Computed values

Formula	Space group	Functional	Result
Y3CSe	C2/c	r2SCAN meta-GGA	states at the Fermi level per eV per atom of its element (Y 4d) 0.58; states at the Fermi level per eV per atom of its element (C 2p) 0.067; states at the Fermi level per eV per atom of its element (Se 4p) 0.043
Zr2Pd2Cu2InGa	P-4m2, tetragonal	r2SCAN meta-GGA	quadrupole coupling size (Cu) 3.09 MHz; highest NQR line (Cu) 1.61 MHz; field gradient Vzz (In) 0.01 ×10²¹ V/m²; field gradient Vzz (Ga) 0.42 ×10²¹ V/m²; field gradient's asymmetry (Ga) 0.00; quadrupole coupling size (Ga) 1.75 MHz
PbVF6	P-1, triclinic	r2SCAN+U	electron mass (at 17° from [011]) 8.4 m_e; electron mass (at 25° from [110]) 11 m_e; electron mass (at 21° from the normal to the bc plane) 21 m_e
Ce3Th3O11	Pm, monoclinic	r2SCAN+U	electrons per atom (filled shells, Ce 5d) 1.3; band centre from the Fermi level (filled shells, Ce 5d) -4.55 eV; electrons per atom (filled shells, Ce 4f) 1.0; band centre from the Fermi level (filled shells, Ce 4f) -1.28 eV; electrons per atom (filled shells, Th 6d) 1.3; band centre from the Fermi level (filled shells, Th 6d) -4.88 eV
ZrPd4As2	P4_2/mnm, tetragonal	r2SCAN meta-GGA	quadrupole coupling size (As) 44.2 MHz; highest NQR line (As) 22.2 MHz
MgNiRuP2	I-4m2, tetragonal	HSE06 hybrid DFT	sizes of the largest moments within atomic spheres (Ni) 0.53 μB; sizes of the largest moments within atomic spheres (Ru) 0.23 μB
Sr2ZrSnO6	P2_1/c, monoclinic	HSE06 hybrid DFT	calculated band gap 5.93 eV
CaLaPt2Si2	P-3m1, trigonal	r2SCAN meta-GGA	reflectance (450 nm) 46 %; reflectance (550 nm) 57 %; reflectance (633 nm) 57 %; reflectance (650 nm) 57 %